## gaseous CH2FI, name: fluoroiodomethane
ωB97X-D3(BJ) results
∠H–C–H: 112 °
H–C–I interatomic angle: 107 °